First-principles data

Compound, System, Theory, Remark, Result
aqueous equilibrium [Ce(H2PO4)(H2O)8]³⁺ ⇌ [Ce(H2PO4)(OH)(H2O)6]²⁺ + H2O + H⁺, "ligand, in any protonation state: phosphate", PBE0-D3(BJ)/SMD//B3LYP-D4 with 12 explicit outer waters, the same calculation in ωB97M-V/SMD missed its lab check; the method's mean absolute error on like measurements is 2.2 log units, pKa at 25 °C -4.2
otherwise H-passivated (110) surface of Si, "band of the Si-H stretch of SiH bonded to three Si (one mode per cell) at the reacting site after the step Si2H6(g) → Si2H5* + H* (at two bonded surface atoms (bare Si and bare Si)), 1.3 nm² cell", r²SCAN+rVV10, "not checked against measurements; this method's intensities are noisy on Si and Ge, and weak ones by twofold or more; the product may have lower forms", "infrared intensity (per cell, field normal to the surface) 4.5 km/mol"
aqueous oxidation of the Si-Si bond of Si(OSiH3)(SiH3)(OH)-SiH3 (a cluster model of silicon with oxygen) by HO2⁻, "3 further explicit waters, etchant at 1 mol/L, multistep oxidation", LC-ωPBE-D3(BJ)/SMD//B3LYP-D4, this method missed its lab check, "Gibbs energy barrier at 25 °C (largest rise from the reactants or any minimum reached first) 52.6 kJ/mol; log10 of the Eyring rate per bond in s⁻¹ (25 °C, 1 mol/L of etchant) 3.6"
baddeleyite-type hafnium dioxide, "Li_Hf, charge -3", DFT (r2SCAN), "rough, as an atom is too loosely held to be harmonic", stretching force constant between Li and O (the nearest O) 1.5 eV/Å²; stretching force constant between Li and O (the 2nd nearest O) 0.4 eV/Å²; stretching force constant between Li and O (the 3rd nearest O) -0.5 eV/Å²; stretching force constant between Li and O (the 4th nearest O) -1.0 eV/Å²; stretching force constant between Li and O (the 5th nearest O) -1.1 eV/Å²; stretching force constant between Li and O (the 6th nearest O) -1.0 eV/Å²
the gas-phase dissociative ionization e⁻ + GaMe2(vinyl) → GaMe(vinyl)⁺ + CH3 + 2 e⁻, -, B2GP-PLYP-D3(BJ)//ωB97X-D3(BJ), not checked against measurements, thermochemical threshold energy at 0 K 9.13 eV
gas-phase reaction MoO2 → MoO + O, -, ωB97M-V//PBE0-D3(BJ), not checked against measurements, reaction enthalpy at 298 K 614.0 kJ/mol
hydrogenated amorphous carbon (a-C:H) with 36% H (modelled as C96H54), over 5 cells of 150 atoms, rev-vdW-DF2 on r²SCAN+rVV10 geometries, the glass is a bond-switching model, calculated median gap at Γ with tail states 1.89 eV
(21-31) twin–matrix interface in MoP (structure type WC), -, DFT (r2SCAN), -, shortest Mo-Mo distance 2.57 Å; shortest Mo-P distance 2.40 Å; shortest P-P distance 2.58 Å
"PH2(tBu) adsorbed on hydroxylated α-Al2O3(0001), with 15.3 bridging OH per nm²", "coverage 0.73 per nm², intact", rev-vdW-DF2//r²SCAN+rVV10, not checked against measurements, adsorption energy (negative if bound) -0.48 eV
the aqueous cleavage of the Si-N bond of Si(NH2)3-NHSi(OH)3 (a cluster model of silicon nitride) by F⁻, "3 further explicit waters, etchant at 1 mol/L, associative path", ωB97M-V/SMD//B3LYP-D4, this method missed its lab check, "Gibbs energy of the reactant complex relative to the separated reactants (25 °C) 21.1 kJ/mol; Gibbs energy of the first transition state relative to the separated reactants (Si-F forms, 25 °C) 50.0 kJ/mol; Gibbs energy of the first intermediate relative to the separated reactants (adduct, 25 °C) 41.5 kJ/mol; Gibbs energy of the second intermediate relative to the separated reactants (adduct, 25 °C) 7.2 kJ/mol; Gibbs energy of the third transition state relative to the separated reactants (H transfer, 25 °C) 47.9 kJ/mol; Gibbs energy of the third intermediate relative to the separated reactants (adduct, 25 °C) 34.8 kJ/mol"
Co substituting for Si at the asymmetric 61.9° grain boundary (1 -5 5)/(-7 -1 1) (Σ17) in fluorite CoSi2, "lowest arrangement found, 7.93 antisite atoms per nm²", RPBE, not checked against measurements; a lower structure may exist, segregation energy from a substitutional site in bulk CoSi2 (negative if bound) (mean per antisite atom) -1.24 eV
(100)-oriented Si0.5Ge0.5 in the 2×1 dimer reconstruction with one chemisorbed H at every dimer atom, "C atom (in C7H7O; bonded to 2 H, O and C) of reacted benzaldehyde (turned into C7H7O (with H from the slab, on Si)), coverage 0.82 per nm²", r²SCAN+rVV10, one random arrangement of the alloy; other products may be lower, bond length C-H 1.10 Å; bond length C-O 1.42 Å; bond length C-C 1.50 Å; height above the adsorbate-free surface's top heavy atom 2.6 Å